First-principles data

crystal	space group	functional	result
KP$_2$Pd$_2$	I4/mmm	r2SCAN	volume 18 Å³/atom
K2Pd3S4	Fmmm	r2SCAN+rVV10	crystallographic density D$_x$ 4.26 g/cm^3; energy above the convex hull of competing phases -13 meV/atom; E$_{coh}$ 3.88 eV per atom
Ga$_2$K$_2$Pb	I4/mmm	r2SCAN	magnetic moment 0.0 μB per atom
AlGaLu	P-6m2	r2SCAN	volume 19 Å³/atom
Ag$_2$O$_{11}$V$_4$	C2/m	PBE	crystallographic density D$_x$ 3.31 g/cm^3; energy above the convex hull of competing phases 17 meV/atom; E$_{coh}$ 5.52 eV per atom
CuScSe$_4$Zr	Imma	PBE	calculated E$_g$ 0.0 eV
Ta3Cl7	Cmce	r2SCAN	volume 24 Å³/atom
PdS$_2$Zr	P3m1	r2SCAN	magnetic moment 0.0 μB per atom